MoCr2Se4Te2 (space group P3m1), at 4.5 GPa by PBEsol+DMFT (remark: not the ground state) -> largest long-lived d-shell local moment in the paramagnetic state 0.396 Bohr magnetons, maximum equal-time d-shell moment 2.098 Bohr magnetons, mass enhancement m*/m 1.456